With r²SCAN, we obtain for Sr2Zn2AsP2 (space group C2/m) a calculated hydrostatic deformation potential of the lowest direct gap (dE/d ln V) of 0.12 eV and a bulk modulus −V(∂P/∂V) of 59.1 GPa.
Calculations on Ti5Te (space group P-62m) with r²SCAN yield a real permittivity ε′ at 633 nm of -0.92 and an absorptive part ε2 of the complex permittivity for 633 nm light of 34.
With r²SCAN, we obtain for V12AuSi3 (space group Pmmm) a magnetic moment per atom of 0.00 μ_B/atom.
With r²SCAN, we obtain for DyFe4Si2 (space group Pnnm) a n(Dy 5d) per atom summed over filled states of 2.5, an occupied Dy 5d band center relative to the Fermi level of -2.73 eV, a n(Fe 3d) per atom summed over filled states of 6.8, an occupied Fe 3d band center relative to the Fermi level of -2.44 eV, a n(Si 3p) per atom summed over filled states of 3.2 and an occupied Si 3p band center relative to the Fermi level of -3.53 eV.
Calculations on Rb4SiO4 (space group C2/c) with r²SCAN yield an electron DOS effective mass of 0.46 m₀, an effective conduction band density of states (300 K) of 7.8e+18 cm^-3, a gap to the next-higher conduction band of 1.14 eV, an effective mass of a hole (m*h) of 8.0 m₀, a density-of-states mass md* for holes of 12 m₀ and an effective density of states in the valence band at 300 K of 1.1e+21 cm^-3.
With r2SCAN+SOC, we obtain for Mg2AlCr3S8 (space group R-3m) a MAE density of -0.10 MJ/m³ and a MAE of -0.057 meV per magnetic atom.
With r2SCAN+rVV10, we obtain for BaSr3Pd (space group Cmmm) a CIELAB lightness L* of 82, a redness (a*) of -2, a b* value of 14 and a C* value in CIELAB color space of 14.
Calculations on ScRuPdZn (space group Pmmm) with r²SCAN yield a first-neighbor distance r(Pd–Zn) of 2.68 Å and a first-neighbor distance r(Sc–Ru) of 2.68 Å.
With r²SCAN, we obtain for LaCuAgSi2 (space group I-4m2) a main component Vzz of the EFG tensor at La of 3.33 ×10²¹ V/m², a quadrupole asymmetry parameter for lanthanum of 0.00, a La quadrupolar coupling constant CQ (absolute value) of 16.6 MHz, a highest nuclear quadrupole resonance frequency of lanthanum of 3.56 MHz, a main component Vzz of the EFG tensor at Cu of -1.33 ×10²¹ V/m² and a quadrupole asymmetry parameter for copper of 0.00.
With r²SCAN, we obtain for La2Co3RuSi4 (space group P-4m2) a magnetic moment per atom of 0.12 μ_B/atom.
With r²SCAN, we obtain for Sn-119 Moessbauer spectrometry of BaZnSn (space group P63/mmc) a chemical isomer shift of tin relative to SnO2 or CaSnO3 of 1.83 mm/s, a Sn quadrupole splitting of 0.50 mm/s, a main component Vzz of the EFG tensor at Sn of -6.04 ×10²¹ V/m² and a quadrupole asymmetry parameter for tin of 0.00.
Calculations on RhGaAl2 (space group Cmcm) with r²SCAN yield an unscreened free-electron (Drude) plasma energy of 4.69 eV, a minimum Drude plasma frequency over polarization directions of 3.93 eV, an energy of the lowest-lying plasmon of 18.17 eV, an absorptance averaged over the solar spectrum in the opaque limit of 45 %, a daylight transmittance of a 10 nm film of 22 % and a hyperbolic bandwidth of 0.00 eV.
Calculations on TiNi6Zn (space group P4/mmm) with r²SCAN yield a mean Bader effective charge QB of Ti of 1.44 e, a mean Bader effective charge QB of Ni of -0.30 e and a mean Bader effective charge QB of Zn of 0.33 e.
With r2SCAN+rVV10, we obtain for HgZnTe2 (space group P-4m2) a C11 of 76.1 GPa, a C12 of 25.8 GPa, a C13 of 40.4 GPa, a C33 of 62.9 GPa, a C44 of 24.5 GPa and a C66 of 11.0 GPa.
With r²SCAN, we obtain for La3P2O (space group Pnma) a first-neighbor distance r(La–O) of 2.31 Å and a first-neighbor distance r(La–P) of 2.97 Å.
With r²SCAN, we obtain for Sc2Zr3Ni2 (space group C2/m) an average Bader volume per Sc atom of 13.3 Å^3, an average Bader volume per Zr atom of 21.4 Å^3 and an average Bader volume per Ni atom of 23.7 Å^3.